Crystal, Symmetry, Functional, Density [g/cm³], Mean distance to the nearest neighbour [Å], Lattice constant a [Å], Lattice constant b [Å], Lattice constant c [Å], Β of the conventional cell [°]
NbW3CoNi3Ge4, Pm, r2SCAN, 11.96, 2.423, 6.234, 3.624, 7.189, 90.80